Simulation summary

ordered Hf0.5Zr0.5O2 [Pc, #7], W incorporated on the Hf sublattice complexed with the O self-interstitial, polar orthorhombic phase, Hf and Zr in alternate (001) planes, charge +1, spin 1/2, about C1 symmetry, nucleus: W with 7 O at 1.91 to 2.10 Å, part of the defect, 1.95 Å from the atom with the most spin; HSE06 (remark: transition-metal guests' couplings missed their lab check; this charge is never the stable one; the PAW potential made test molecules' isotropic parts too large; the isotropic part lacks core polarization; in a test radical the isotropic part was over 25% off the all-electron value); principal ¹⁸³W hyperfine value (smallest in size) -30.4 MHz; principal ¹⁸³W hyperfine value (middle in size) -33.0 MHz; principal ¹⁸³W hyperfine value (largest in size) -34.2 MHz